DFT results

| Formula | Space group | Case | Functional | Remark | Result |
|---|---|---|---|---|---|
| Gd0.5Y0.5VO3 | Pnma | random alloy | hybrid DFT (HSE06) | - | calculated band gap Eg 2.38 eV |
| MgO | Fm-3m | Na on Mg's site | PBE0 | - | (0/−1) level relative to the valence band maximum 0.64 eV |
| perovskite BaS3Zr | - | interstitial H (H_{i}) | hybrid DFT (HSE06) | - | (+1/0) level relative to the valence band maximum 1.81 eV; (+1/0) level's depth below the conduction band minimum 0.00 eV |
| Ag2O4SiZn | Pc | (010) facet, O termination above AgZnO | DFT (r2SCAN) | - | energy of occupied surface states above the valence band maximum 0.45 eV; isotropic surface stress f (tensile positive) 0.3 N/m |
| Ga4AsP3 | P-43m | (100) surface, ending in half a plane of Ga over AsP, from the bulk band edges | hybrid DFT (HSE06) | - | electron affinity 3.19 eV |
| AtCa2Cl3 | C2/m | - | r²SCAN+rVV10 | - | exfoliation energy (E_exf) 7.8 meV Å⁻²; E_exfol/atom 39 meV/atom; ionisation energy of the monolayer 6.35 eV |
| AuAlTe (gold aluminum telluride) | C2/m | - | r²SCAN+rVV10 | - | exfoliation energy (E_exf) 20.3 meV Å⁻²; E_exfol/atom 82 meV/atom; interlayer binding energy without relaxation of the isolated layer 24.6 meV Å⁻² |
| melilite-type Ba2Ge2O7Zn | - | Ge on the Zn site (Ge_{Zn}), Δμ at the growth limit of lowest defect ΔHf | r²SCAN with HSE06 band edges | further charges may be stable | charge-state +2 formation energy (EF at the VB maximum) -5.65 eV; charge-state +1 formation energy (EF at the VB maximum) -1.73 eV; charge-state 0 formation energy (EF at the VB maximum) 1.20 eV |